Simulation summary

| crystal | case | method | remark | transition level above valence band of monoclinic HfO2 (+2/+1) [eV] |
|---|---|---|---|---|
| O vacancy with 2 added H atoms near the monoclinic HfO₂(001)/amorphous SiO₂ interface | d_int = 6.2 Å (in a-SiO₂, from interface #1) | TASK | one site in one model; a metastable level in HSE06; its depth differs with its charge; the same calculation in HSE06 missed its lab check | 3.50 |